## BaGeOF4 in Pbcm
DFT (r2SCAN) results
electron DOS mass m_de: 0.58 m₀
300 K effective density of conduction-band states N_C: 1.1e+19 cm^-3
ΔE to next CB: 0.47 eV
hole mass: 2.0 m₀
m_dh*: 7.6 m₀
effective density of states in the valence band at 300 K: 5.2e+20 cm^-3

## Hf2N2S in Immm
DFT (r2SCAN) results
electron DOS mass m_de: 1.1 m₀
300 K effective density of conduction-band states N_C: 2.9e+19 cm^-3
ΔE to next CB: 0.07 eV
hole mass: 0.57 m₀
m_dh*: 0.97 m₀
effective density of states in the valence band at 300 K: 2.4e+19 cm^-3

## K2InTiCl6 (potassium indium titanium chloride) in P-1
r2SCAN+U+rVV10 results
electron DOS mass m_de: 3.9 m₀
300 K effective density of conduction-band states N_C: 1.9e+20 cm^-3
energy distance to the next-lowest conduction band with the same spin orientation: 0.03 eV
energy offset to the CBM of the other spin channel: 0.59 eV
hole mass: 4.2 m₀
m_dh*: 4.4 m₀

## Ca2SnO4 (calcium orthostannate) in P42/ncm
DFT (r2SCAN) results
electron DOS mass m_de: 0.43 m₀
300 K effective density of conduction-band states N_C: 7.1e+18 cm^-3
ΔE to next CB: 0.53 eV
hole mass: 4.9 m₀
m_dh*: 14 m₀
effective density of states in the valence band at 300 K: 1.3e+21 cm^-3

## Sc2In4O9 (scandium indium oxide) in P-3c1
DFT (r2SCAN) results
electron DOS mass m_de: 0.32 m₀
300 K effective density of conduction-band states N_C: 4.6e+18 cm^-3
ΔE to next CB: 0.82 eV
hole mass: 2.1 m₀
m_dh*: 3.0 m₀
effective density of states in the valence band at 300 K: 1.3e+20 cm^-3

## Cd2GeP4 in Pnma
DFT (r2SCAN) results
electron DOS mass m_de: 0.80 m₀
300 K effective density of conduction-band states N_C: 1.8e+19 cm^-3
ΔE to next CB: 0.00 eV
hole mass: 0.66 m₀
m_dh*: 0.84 m₀
effective density of states in the valence band at 300 K: 1.9e+19 cm^-3

## Tl4Ca3F10 (thallium calcium fluoride) in I4/mmm
DFT (r2SCAN) results
electron DOS mass m_de: 1.9 m₀
300 K effective density of conduction-band states N_C: 6.5e+19 cm^-3
ΔE to next CB: 0.02 eV
hole mass: 2.3 m₀
m_dh*: 6.5 m₀
effective density of states in the valence band at 300 K: 4.1e+20 cm^-3

## PbTcF6 (lead technetium fluoride) in C2/m
DFT (r2SCAN) results
electron DOS mass m_de: 21 m₀
300 K effective density of conduction-band states N_C: 2.5e+21 cm^-3
energy distance to the next-lowest conduction band with the same spin orientation: 0.00 eV
hole mass: 19 m₀
m_dh*: 22 m₀
effective density of states in the valence band at 300 K: 2.6e+21 cm^-3

## KYb(NH2)4 in C2/c
DFT (r2SCAN) results
electron DOS mass m_de: 10 m₀
300 K effective density of conduction-band states N_C: 8.3e+20 cm^-3
energy distance to the next-lowest conduction band with the same spin orientation: 0.00 eV
energy offset to the CBM of the other spin channel: 2.22 eV
hole mass: 14 m₀
m_dh*: 8.3 m₀

## orthorhombic perovskite potassium manganese fluoride in Pnma
r2SCAN+U results
electron DOS mass m_de: 0.52 m₀
300 K effective density of conduction-band states N_C: 9.5e+18 cm^-3
energy distance to the next-lowest conduction band with the same spin orientation: 1.45 eV
hole mass: 12 m₀
m_dh*: 30 m₀
effective density of states in the valence band at 300 K: 4.1e+21 cm^-3

## C10H10Cl2HgN6O2 in P-1
r2SCAN+rVV10 results
electron DOS mass m_de: 9.2 m₀
300 K effective density of conduction-band states N_C: 7e+20 cm^-3
ΔE to next CB: 0.00 eV
hole mass: 2.5 m₀
m_dh*: 4.5 m₀
effective density of states in the valence band at 300 K: 2.4e+20 cm^-3

## C18F16 in P-1
r2SCAN+rVV10 results
electron DOS mass m_de: 21 m₀
300 K effective density of conduction-band states N_C: 2.4e+21 cm^-3
ΔE to next CB: 1.48 eV
hole mass: 11 m₀
m_dh*: 9.8 m₀
effective density of states in the valence band at 300 K: 7.7e+20 cm^-3

## Ba2GeSe2S2 in P21/m
r2SCAN+rVV10 results
electron DOS mass m_de: 0.81 m₀
300 K effective density of conduction-band states N_C: 1.8e+19 cm^-3
ΔE to next CB: 0.26 eV
hole mass: 0.54 m₀
m_dh*: 2.1 m₀
effective density of states in the valence band at 300 K: 7.6e+19 cm^-3

## NiRhF6 in P312
r2SCAN+U results
electron DOS mass m_de: 15 m₀
300 K effective density of conduction-band states N_C: 1.5e+21 cm^-3
energy distance to the next-lowest conduction band with the same spin orientation: 2.11 eV
energy offset to the CBM of the other spin channel: 1.98 eV
hole mass: 7.2 m₀
m_dh*: 8.1 m₀

## Rb4P2Se6·4H2O in Pnnm
DFT (r2SCAN) results
electron DOS mass m_de: 1.0 m₀
300 K effective density of conduction-band states N_C: 2.6e+19 cm^-3
ΔE to next CB: 0.07 eV
hole mass: 1.3 m₀
m_dh*: 1.7 m₀
effective density of states in the valence band at 300 K: 5.7e+19 cm^-3

## Sr3LuIrO6 in R-3c
DFT (r2SCAN) results
electron DOS mass m_de: 0.71 m₀
300 K effective density of conduction-band states N_C: 1.5e+19 cm^-3
ΔE to next CB: 0.06 eV
hole mass: 2.1 m₀
m_dh*: 2.6 m₀
effective density of states in the valence band at 300 K: 1e+20 cm^-3

## K2MnCrCl6 (potassium manganese chromium chloride) in I4/m
r2SCAN+U+rVV10 results
electron DOS mass m_de: 3.4 m₀
300 K effective density of conduction-band states N_C: 1.5e+20 cm^-3
energy distance to the next-lowest conduction band with the same spin orientation: 1.66 eV
hole mass: 2.8 m₀
m_dh*: 3.5 m₀
effective density of states in the valence band at 300 K: 1.7e+20 cm^-3

## AgPbF4 (silver lead fluoride) in I4/mcm
DFT (r2SCAN) results
electron DOS mass m_de: 2.7 m₀
300 K effective density of conduction-band states N_C: 1.1e+20 cm^-3
energy distance to the next-lowest conduction band with the same spin orientation: 0.05 eV
hole mass: 4.0 m₀
m_dh*: 6.0 m₀
effective density of states in the valence band at 300 K: 3.7e+20 cm^-3

## Rb3NiO3 (rubidium nickel oxide) in C2/m
r2SCAN+U results
electron DOS mass m_de: 15 m₀
300 K effective density of conduction-band states N_C: 1.4e+21 cm^-3
energy distance to the next-lowest conduction band with the same spin orientation: 0.03 eV
hole mass: 8.3 m₀
m_dh*: 6.3 m₀
effective density of states in the valence band at 300 K: 4e+20 cm^-3

## CaGe2P2 in P42mc
DFT (r2SCAN) results
electron DOS mass m_de: 1.2 m₀
300 K effective density of conduction-band states N_C: 3.3e+19 cm^-3
ΔE to next CB: 0.20 eV
hole mass: 0.34 m₀
m_dh*: 0.32 m₀
effective density of states in the valence band at 300 K: 4.6e+18 cm^-3

## Rb2Mg3NpF12 (rubidium magnesium neptunium fluoride) in R-3m
DFT (r2SCAN) results
electron DOS mass m_de: 26 m₀
300 K effective density of conduction-band states N_C: 3.2e+21 cm^-3
energy distance to the next-lowest conduction band with the same spin orientation: 0.72 eV
energy offset to the CBM of the other spin channel: 1.14 eV
m_dh*: 39 m₀
effective density of states in the valence band at 300 K: 6.1e+21 cm^-3

## K2PuI4Br2 in C2/m
r2SCAN+rVV10 results
electron DOS mass m_de: 15 m₀
300 K effective density of conduction-band states N_C: 1.5e+21 cm^-3
energy distance to the next-lowest conduction band with the same spin orientation: 0.22 eV
hole mass: 1.2 m₀
m_dh*: 2.1 m₀
effective density of states in the valence band at 300 K: 7.6e+19 cm^-3

## IOF3 in P212121
r2SCAN+rVV10 results
electron DOS mass m_de: 1.6 m₀
300 K effective density of conduction-band states N_C: 5.2e+19 cm^-3
ΔE to next CB: 0.48 eV
hole mass: 1.7 m₀
m_dh*: 2.0 m₀
effective density of states in the valence band at 300 K: 7.2e+19 cm^-3

## HIO3 (iodic acid) in P212121
r2SCAN+rVV10 results
electron DOS mass m_de: 2.0 m₀
300 K effective density of conduction-band states N_C: 7.3e+19 cm^-3
ΔE to next CB: 0.06 eV
hole mass: 3.1 m₀
m_dh*: 4.8 m₀
effective density of states in the valence band at 300 K: 2.6e+20 cm^-3